yttrium zirconium selenide Y2ZrSe5 (space group Pnma, no. 62)
functional: r²SCAN
formation energy: -1.92 eV/atom